First-principles data

Within HSE06, the point defect B_i⁰ in rhombohedral Ba6AgN (R-3) (32-atom supercell) is found to have a density of states N(E) averaged over approximately EF ± 0.4 eV of 0.877 states/eV per atom.
Within SCAN, orthorhombic Pt5Zn3 (Cmmm) is found to have a density of states N(E) averaged over approximately EF ± 0.4 eV of 0.475 states/eV per atom.